DFT results

RPBE on r2SCAN geometries gives vacancy-assisted Al migration in Zr (P63/mmc, #194) (substitutional on the Zr site, paired with V_Zr) (remark: not checked against measurements) an Em in the (001) plane of 1.01 eV, an Em (3D), upper bound of 1.10 eV, an E_saddle,max (solute hops) − E_min (solute–vacancy pair) of 1.01 eV and a binding energy of the solute–vacancy pair (positive values mean binding) of -0.01 eV.
GGA-PBEsol gives the Y vacancy on Al/Y-terminated C15 Al2Y(111) (lowest-energy termination, no surface reconstruction) (remark: the same calculation in r2SCAN missed its lab check on pure metals' adatoms; this ideal face wouldn't be stable in equilibrium) a saddle-point energy for migration relative to the initial site of 0.84 eV and a total activation energy of diffusion (E_form + E_mig), stoichiometric crystal at 300 °C of 1.18 eV.
HSE gives Li interstitial migration in beta-Ga2O3 (path: the lowest for long-range travel along one line, charge +1) (remark: not checked against measurements) an activation barrier for hopping of 0.35 eV, a migration volume ΔVm = ∂Em/∂P of 0.8 Å³, a strain derivative of the migration barrier for biaxial strain in the (001) plane (tensile positive) of -35 meV/% and a strain coefficient of the migration energy under uniaxial tension along [100] of -16 meV/%.
optB86b-vdW on r2SCAN geometries gives Ta interstitial migration in Mo2N (I41/amd, #141) (remark: not checked against measurements; the host's order may not be its lowest; the perfect host can distort, which makes this less sure; the whole cell distorts, so it may depend on the cell's size; a lower, rearranged form of the interstitial may be missing; a lower path may be missing) a migration barrier Em (∥ [100]) of 1.19 eV, an Em (3D), upper bound of 1.72 eV, a solution energy at the highest saddle point, relative to bulk Ta of 6.90 eV and a diffusion barrier between interstitial sites, excluding paths that rest on a host atom's site of 1.31 eV.
DD-PBE0 predicts that diffusion of the O vacancy along the (01-12) twin boundary in corundum Al2O3 (with charge 0) (remark: not checked against measurements; not relaxed in its magnetic state; a lower path may exist) has a ΔEm ([2-1-10]) of 3.99 eV, a lowest-direction migration energy relative to bulk of -0.93 eV and a migration barrier in the easiest direction minus the bulk's, plus the segregation energy of -1.06 eV.
RPBE predicts that an Al vacancy in ZrAl3 (I4/mmm, #139) (Strukturbericht D0_23) (remark: the same calculation in r2SCAN missed its lab check on diffusion in compounds) has a migration barrier perpendicular to the c axis of 0.94 eV, an activation enthalpy of diffusion perpendicular to c, ΔHf + ΔHm, at stoichiometry and 300 °C of 2.32 eV, an Em (⊥ c) from the lowest metastable minimum on the path of 0.80 eV, a migration energy along the c axis of 1.08 eV and a c-axis diffusion activation energy Q, E_f + Em, stoichiometric composition at 300 °C of 2.47 eV.
GGA-PBEsol gives a surface Al vacancy on C2/m CuAl(001) with Al/Cu termination (cut: ideal, termination: lowest energy, cell angle β: 125°) (remark: the same calculation in r2SCAN missed its lab check on pure metals' adatoms; its lowest form is Cu vacancy plus Cu on Al's site; a lower path may exist) a migration energy perpendicular to [0-10] of 1.68 eV, an activation energy Q for diffusion transverse to [0-10], formation plus migration, at exact stoichiometry and 300 °C of 2.62 eV and a relative saddle energy (path ⊥ [0-10], unreconstructed defect taken as zero) of 1.41 eV.
GGA-PBEsol gives diffusion of the Si self-interstitial in bulk MnP-type NiSi (remark: not checked against measurements; the defect's lowest form includes an antisite, and might come apart) a barrier to migration of 1.13 eV.